Simulation summary

DFT-LDA gives NbRuTa (#69) a density of states within about 0.2 eV of the Fermi level of 1.028 states/eV per atom.
DFT (PBEsol) predicts that Ag7Sn (#225) has a density of states within about 0.2 eV of the Fermi level of 0.250 states/eV per atom.
DFT (PBEsol) predicts that CMgTiZr2 (#123) (using the MgScZr2C cell parameters) has a density of states within about 0.2 eV of the Fermi level of 0.619 states/eV per atom, a Drude plasma energy (mean over directions) of 3.396 eV, a Drude plasma energy (in the basal plane) of 3.352 eV, a Drude plasma energy (along c) of 3.482 eV, a resistivity times mean free path, ρλ (mean over directions) of 15.98 10⁻¹⁶ Ω m² and a resistivity times mean free path, ρλ (in the basal plane) of 17.04 10⁻¹⁶ Ω m².
DFT (PBEsol) predicts that SrAl2 (I41/amd) has a density of states within about 0.2 eV of the Fermi level of 0.642 states/eV per atom, a Drude plasma energy (mean over directions) of 4.068 eV, a Drude plasma energy (in the basal plane) of 4.341 eV, a Drude plasma energy (along c) of 3.458 eV, a resistivity times mean free path, ρλ (mean over directions) of 15.63 10⁻¹⁶ Ω m² and a resistivity times mean free path, ρλ (in the basal plane) of 13.41 10⁻¹⁶ Ω m².
HSE12 predicts that C3Ti2W (#8) (using the WMo2C3 cell parameters) has a density of states within about 0.2 eV of the Fermi level of 0.171 states/eV per atom.
DFT (PBEsol) gives FH2Tl3 (#71) (at 1.5 gigapascals) a density of states within about 0.2 eV of the Fermi level of 0.301 states/eV per atom.
SG4 predicts that Ti3MoNi2 (P4/mmm) has a density of states within about 0.2 eV of the Fermi level of 1.157 states/eV per atom.
HISS predicts that β-MnNi (ε_[111] = +4.5%, uniaxial) has a density of states within about 0.2 eV of the Fermi level of 0.124 states/eV per atom, a spin polarisation near the Fermi level of 99.99 %, a largest spin moment on one atom of 4.167 μB, an energy relative to the unstrained cell of 19.00 meV/atom and a uniaxial stress, positive in tension of 10.95 GPa.
SG4 predicts that RuV5 (#65) (under biaxial strain of -1.5% in the (100) plane) has a density of states within about 0.2 eV of the Fermi level of 0.913 states/eV per atom, an energy relative to the unstrained cell of 5.771 meV/atom and a mean in-plane stress, positive in tension of -4.910 GPa.
r2SCAN meta-GGA gives Au2CaSn2 (#11) (using the BaAu2Sn2 cell parameters) a density of states within about 0.2 eV of the Fermi level of 0.439 states/eV per atom.
r2SCAN meta-GGA gives MnRh4 (#87) (remark: not the ground state) a density of states within about 0.2 eV of the Fermi level of 0.991 states/eV per atom, a spin polarisation near the Fermi level of 24.79 % and a largest spin moment on one atom of 3.872 μB.
DFT (PBEsol) gives GaRh7 (#225) (ε_[001] = +2.4%, uniaxial) a density of states within about 0.2 eV of the Fermi level of 1.056 states/eV per atom, an energy relative to the unstrained cell of 6.517 meV/atom and a uniaxial stress, positive in tension of 6.292 GPa.
r²SCAN+rVV10 predicts that CrCuTe4 (P2/m) (-3% biaxial strain in the (100) plane) has a density of states within about 0.2 eV of the Fermi level of 0.355 states/eV per atom, a spin polarisation near the Fermi level of -25.21 %, a largest spin moment on one atom of 3.030 μB, an energy relative to the unstrained cell of 14.22 meV/atom and a mean in-plane stress, positive in tension of -2.851 GPa.
r²SCAN+SOC predicts that AuGaSrZn2 (#44) has a density of states within about 0.2 eV of the Fermi level of 0.451 states/eV per atom.
r2SCAN meta-GGA predicts that ThCr2Si2-type Co2Si2Sr (#139) (+1% (001) biaxial strain, out-of-plane dimension fixed) has a density of states within about 0.2 eV of the Fermi level of 0.393 states/eV per atom, an energy relative to the unstrained cell of 2.970 meV/atom and a mean in-plane stress, positive in tension of 2.728 GPa.
DFT (PBEsol) predicts that NiPt5Fe2 (I4/mmm) (-3.6% biaxial strain in the (001) plane) has a density of states within about 0.2 eV of the Fermi level of 1.078 states/eV per atom, a spin polarisation near the Fermi level of -54.82 %, a largest spin moment on one atom of 3.107 μB, an energy relative to the unstrained cell of 44.38 meV/atom and a mean in-plane stress, positive in tension of -15.56 GPa.
r²SCAN+D3(BJ) gives MoS4V (#6) a density of states within about 0.2 eV of the Fermi level of 0.457 states/eV per atom.
rev-vdW-DF2 predicts that Ag2SnSTe2 (P3m1) has a density of states within about 0.2 eV of the Fermi level of 0.665 states/eV per atom.
r²SCAN+D3(BJ) gives Nb2PtS4Se2 (#156) a density of states within about 0.2 eV of the Fermi level of 0.485 states/eV per atom.
WC predicts that AlMgY2 (#123) has a density of states within about 0.2 eV of the Fermi level of 0.684 states/eV per atom and a mean Fermi velocity of 2.956 10⁵ m/s.
optB88-vdW gives Ag3CaGa2 (#65) (under biaxial strain of +1% in the (001) plane) a density of states within about 0.2 eV of the Fermi level of 0.362 states/eV per atom.
r2SCAN meta-GGA gives NiSn4 (#139) (under biaxial strain of +1.2% in the (001) plane) a density of states within about 0.2 eV of the Fermi level of 0.478 states/eV per atom, an energy relative to the unstrained cell of 3.246 meV/atom and a mean in-plane stress, positive in tension of 1.673 GPa.
DFT (PBEsol) predicts that GeZn3 (#221) has a density of states within about 0.2 eV of the Fermi level of 0.357 states/eV per atom, a shear modulus (Hill average) of 6.56 GPa, a Young's modulus (Hill average) of 19.14 GPa, an elastic constant C11 of 115.3 GPa, an elastic constant C12 of 60.18 GPa and an elastic constant C44 of 0.93 GPa.
SOGGA gives BaCaSb (#129) (remark: doubtful: the average over energy may be far from the value at the Fermi level itself, and can even change the other way) a density of states within about 0.2 eV of the Fermi level of 1.591 states/eV per atom.